Calculated properties

K2PdI2Br4 (space group Imm2) was studied in r²SCAN, where its magnetization M equals 0.00 μ_B/atom.